First-principles data

* Zr2B2N (R-3m), spin-orbit: if heavy: DFT (r2SCAN) electrical resistivity due to phonon scattering at room temperature in the direction of highest conductivity (r²SCAN plus any spin-orbit coupling correction) 12.08 μΩ·cm, r2SCAN electrical resistivity anisotropy ratio (max/min, including any SOC correction) 1.06, phonon contribution to the resistivity at 77 K from Ziman's formula with the r2SCAN functional and any spin-orbit coupling (SOC) correction 0.82 μΩ·cm, relative increase in electron-phonon resistivity with temperature at room temperature in r²SCAN (spin-orbit correction included, if any) 0.470 % per K, electron transport relaxation time τtr at room temperature (Drude model, r2SCAN, incl. any SOC correction) 11.3 fs, plasma frequency (r2SCAN, with any SOC correction) 5.88 eV
* RbCo2Sb2 (I4/mmm): DFT (r2SCAN) formation energy per atom -0.10 eV/atom
* Ge3Te2Se (P3m1), temperature: 900, bands: hse06, carriers: electrons, doping: 19: strained cells' stresses (r2SCAN+rVV10) longitudinal modulus used as AMSET input 76 GPa
* VO2F (Cc), (010) surface: DFT (r2SCAN) surface formation energy 0.42 J/m²
* HfAs (R3m): r2SCAN+rVV10 net spin moment 0.00 μB/atom
* Cd2SbAs3 (C2): r2SCAN+rVV10 V/N 26.3 Å³ per atom
* NdAl3(BO3)4 (R32): hybrid DFT (HSE06) (remark: 4f levels left out) calculated minimum direct energy gap 7.23 eV
* V3C2P (P6_3/mmc): DFT (r2SCAN) modulus of rigidity (G) 158 GPa, Young modulus 392 GPa